Computed values

Mg₂Ni₃As (magnesium nickel arsenide) (P6₃/mmc) / mBEEF / average DOS within approximately ±0.4 eV of the Fermi level: 0.474 states/eV per atom
YMoN₃ (yttrium molybdenum nitride) (Ama2) / PET-OMat-S (machine-learned potential) / lowest optical-branch frequency at the BZ center (negative for an imaginary mode): 73.74 1/cm